DFT results

| crystal | space group | theory | remark | mean electron effective mass [m_e] |
|---|---|---|---|---|
| cesium rubidium magnesium bromide (CsRb2MgBr5) | #71 | DFT (r2SCAN) | - | 0.37 |
| ordered In0.25Ga0.75Se | #8 | HISS | - | 0.16 |
| iridium tin selenide (IrSnSe) | #14 | DFT (LDA) | - | 2.26 |
| Mg2Al2S2Se3 | #164 | LDA (VWN) | - | 0.19 |
| BiGaO3 | P21/c | vdW-DF-C09 | - | 1.19 |
| Ba4Mg4Bi2SbAsH4 | #6 | DFT (LDA) | - | 0.32 |
| cesium aluminum telluride (CsAlTe2) | #140 | DFT (r2SCAN) | doubtful | 0.43 |
| CdAt2 | #166 | LAK | - | 0.14 |
| sodium iridium sulfide (NaIrS2) | #164 | SCAN | - | 0.40 |
| ordered SrGaTa0.5Nb0.5O5 | #2 | DFT (r2SCAN) | - | 0.92 |
| BiSbSe3 | Pmn21 | rVV10 | - | 0.39 |
| Sr6SiGeO2 | Pmn21 | DFT-PBEsol | doubtful: the gap is so narrow that the bands may be inverted | 0.12 |